crystal; symmetry; system; method; result
In2ScAl2N5; I-4m2; -; PET-OMAD-S (machine-learned potential); ΔEf -0.9 eV atom⁻¹
trigonal Eu₂H₃Cl; P3̄m1, No. 164; +2.4% (0001) biaxial strain; LDA+U; highest spin magnetic moment among all atomic sites 6.741 Bohr magnetons
Ta3PbC; Cmcm; -; r²SCAN; bulk elastic modulus 142 GPa
cotunnite (PbCl₂); -; strained +0.75% in shear between [010] and [100]; r²SCAN; electron effective mass m* 0.85 m₀